With r2SCAN+SOC, we obtain for Pd<sub>5</sub>Au(1 0 0) surface (C2/m) (11.3 Å thick) a work function of 5.28 eV.

Calculations on Mo substituting for Nb in Nb8Fe2PdSb4 (C2) (1 in 16) with HSE06 (remark: doubtful: the cell isn't fully relaxed) yield a substitution energy of 0.80 eV.

With r²SCAN, we obtain for the (0001) surface of Pt2Te (P63/mmc) (4.3 Å film) a mean distance to the nearest neighbour of 2.662 Å, a distance between the film's outermost nuclei of 2.816 Å and a shortest distance between two atoms of 2.662 Å.

Calculations on ordered Mg<sub>0.125</sub>Hg<sub>0.125</sub>Zn<sub>0.75</sub>S<sub>0.5</sub>Te<sub>0.5</sub> (Pm) with vdW-DF-cx yield a calculated band gap of 0.00 eV.